At the ωB97M-V/SMD//B3LYP-D4 level, the transition state in the aqueous cleavage of the Ge-Si bond of GeH(GeH3)2-SiH3 (a cluster model of SiGe) by HF (3 further explicit waters, etchant at 1 mol/L, direct path with no adduct; at this point: Ge-F forms, Ge-Si breaks and H transfer) shows a Wiberg bond order between the central Ge and the leaving Si of 0.46, an intrinsic atomic orbital (IAO) charge on the Ge center of 0.19 e, an IAO charge on the leaving Si of 0.60 e and a WBI of the forming Ge–F bond of 0.06.

At the LAK on r2SCAN geometries level, an O atom (bonded to 1 In and 2 Zn; 3.11 Å from the defect) at an O vacancy (charge +2; the missing O was bonded to 1 In and 3 Zn; nearest metals Zn at 2.0 Å, Zn at 2.3 Å, In at 2.6 Å, Zn at 2.7 Å and Zn at 3.3 Å) in amorphous indium zinc oxide with an atomic In:Zn ratio of 1:3 (remark: such values missed their lab check; a learned potential made the glass; the sign means little, as η is near 1) shows a ¹⁷O quadrupolar coupling constant C_Q of 2.59 MHz.

According to DFT-HSE06, polar orthorhombic (Pca21) HfO2 with Zr on 25% of the cation sites, with the dopants filling adjacent cation planes in turn, normal to the polar phase's a axis (stress-free, Hf24Zr8O64 cell, single domain, axis 1 the long one and 3 along the polarization as counted from fluorite) (remark: not checked against measurements) has a d33 of -1.7 pm/V, a d31 of -3.8 pm/V, a d32 of -1.7 pm/V, a d15 of -3.4 pm/V, a d24 of 5.8 pm/V and a substrate-clamped piezoelectric response d33,f along c of -3.22 pm/V.

At the TASK on r2SCAN geometries level, 3C-SiC:Ge (F-43m, 1.56% of C sites, [Ge] = 7.6×10²⁰ cm⁻³) (periodically repeated neutral dopants, lattice constants fixed at the undoped r2SCAN values, no SOC) (remark: not checked against measurements; the valence band edge is ill-defined) shows a calculated average position of the impurity-derived gap band with respect to the valence band top of 0.37 eV, a calculated energy of the in-gap impurity band bottom with respect to the valence band edge of 0.19 eV, a calculated high-energy edge of the impurity band in the forbidden gap, measured from the top of the valence band of 0.52 eV, a proportion of in-gap impurity band states occupied by electrons of 100 %, a dopant (Ge) contribution to the in-gap defect band of 24 % and a contribution of the atoms neighboring Ge to the in-gap impurity band of 16 %.

According to ωB97M-V/SMD//B3LYP-D4, the first intermediate in the aqueous cleavage of the Si-O bond of Si(CH3)2(OH)-OSiH3 (a cluster model of a low-k organosilicate) by HF (3 further explicit waters, etchant at 1 mol/L, associative path; at this point: adduct) has a Wiberg bond order between the central Si and the leaving O of 0.51, an intrinsic atomic orbital (IAO) charge on the Si center of 1.72 e, an IAO charge on the leaving O of -1.02 e and a bond order (Wiberg) of the new Si–F linkage of 0.45.

According to optB88-vdW//r2SCAN+rVV10, the reaction [C2F3O2]* + HfCl4 → Cl* + [C2F3O2]HfCl3 at a full inhibitor layer of CF3COOH (bound by CF3COOH + OH* → C2O2F3* + H2O; 3.4 per nm²), less one molecule per cell, on amorphous SiO$_{2}$ with 4.1 OH/nm² (surface cell area 1.45 nm²) (remark: not checked against measurements; one patch of a glass that a learned potential made; the slab has a lower form) has an E$_{TS}$ relative to the separated reactants of 0.28 eV, an activation barrier relative to the adsorbed state of 1.18 eV, a ΔE$_{r}$ for forming the adsorbed products from the non-interacting reactants of -0.43 eV and a reaction energy to the fully separated products, referenced to the separated reactants of 0.37 eV.

At the HSE06 ΔSCF on r2SCAN+rVV10 geometries level, a surface O atom (bonded to H and 2 Al, and to Zr of the adsorbate; donating 2 H bonds to O; 0.1 Å above the adsorbate-free surface's top heavy atom; one of 2 alike) beside the adsorbed product of the step O-H* + ZrCp(NMe2)3 → O-Zr(C5H5)(NMe2)2* + HNMe2 on hydroxylated (0001) surface of α-Al$_{2}$O$_{3}$ with a bridging OH density of 15.3 nm⁻² (adsorbed at an areal density of 0.73/nm²) (remark: its lab check passed, but had no case like this; the product may have lower forms) shows an E$_{B}$(O 1s) (adsorbate-free surface E$_{vac}$ = 0, calibrated to one experimental line) of 535.62 eV and an O 1s core-level shift with respect to the substrate line of 1.46 eV.

According to DFT-r2SCAN, a C self-interstitial complexed with an interstitial H atom in 4H-silicon carbide (4H polytype, charge -1, on the C site with 4 Si at 1.88 to 1.90 Å, atom: C with 1 C at 1.47 Å and 3 Si at 1.76 to 1.94 Å, bonded to the defect's own C) has a QTAIM atomic charge of C in the ground state of -1.98 e and a Δq$_{Bader}$(C) relative to the pristine bulk of 0.75 e.